Calculated properties

According to HSE06, the (100) surface of Ta4N5 [I4/m] (6.8 Å film) has a density of states within about 0.2 eV of the Fermi level of 0.195 states/eV per atom.

At the LDA level, V$_{Sb}^{0}$ (site 1 of 3) in Cu$_{11}$Sb$_{3}$ [Pm] (28-atom cell, Cu-rich) (remark: doubtful: it includes the strain energy of another functional's geometry) shows a formation energy of 2.07 eV.

At the r2SCAN level, a PdGaAl(100) slab [I4mm] (8.3 Å film) shows a mean distance to the nearest neighbour of 2.569 Å, a distance between the film's outermost nuclei of 7.019 Å and a shortest distance between two atoms of 2.533 Å.

At the PBEsol level, a TlAlPo$_{2}$(101) slab [I4/mcm] (10.7 Å film) shows an ionization potential of 4.60 eV.